Simulation summary

Within GGA-PBEsol, a substitutional Bi impurity at the Sb site in nickel antimonide (Ni3Sb) (space group Pm-3n) (1 out of 8) is found to have an electronic DOS in a window of about ±0.4 eV centered on the Fermi energy of 1.152 states/eV per atom.

A neutral Mo-on-Ta antisite (next to 10 Co, 3 Ni and 3 Ta) in Ta-Mo-Co-Ni compound Ta2MoCo8Ni (space group P3m1) (36-atom supercell) was studied in HSE03 (remark: doubtful: the cells may be in different spin or electronic states, so their differences needn't come from the stated change), where its electronic DOS in a window of about ±0.4 eV centered on the Fermi energy equals 0.554 states/eV per atom, its spin polarization near the Fermi level equals -17.08 % and its net spin magnetic moment per cell equals 47.29 μ_B.